Computed values

Crystal  Space group  experiment  Functional  Remark  ΔH_f [eV/atom]
In2NSb  No. 160  -  PBE  doubtful: it includes the strain energy of another functional's geometry  0.33
Sn2Ge2Se2STe  Pm  -  rev-vdW-DF2  -  -0.31
Co2ZnSn  No. 123  -  PBEsol  doubtful  0.04
MgCdZn2O4  No. 38  -  LDA  doubtful: it includes the strain energy of another functional's geometry  -1.85
InMo7  No. 229  -  PBE  -  0.24
Pb2SnSeTe2  No. 44  -  revTPSS  doubtful: it includes the strain energy of another functional's geometry  -0.41
niobium mononitride  No. 109  NbN (phase not stated): formation enthalpy -236.4 kJ/mol, or -1.225 eV/atom (298.15 K)  PBE  doubtful: it includes the strain energy of another functional's geometry  -1.14
Sc4MgZnO8  No. 216  -  MACE-MPA-0 (machine-learned potential)  -  -3.24
niobium dioxide  No. 194  NbO2 (I41/a): formation enthalpy -796.2 kJ/mol, or -2.751 eV/atom (298 K)  PBE+D3(BJ)  -  -2.26
SnGeSe2  No. 26  -  LDA  doubtful: it includes the strain energy of another functional's geometry  -0.30
Mg4TeSSe2  No. 121  -  PBE+D3(BJ)  -  -1.18
MgZn3S4  P3m1  -  PBEsol  -  -0.96